Simulation summary

Q: What does r2SCAN+U give for Sr₂CrO₄ (space group Pna2₁)?
A: The other spins edge below the valence band top is 1.93 eV and the other spins edge above the conduction band bottom is 0.82 eV.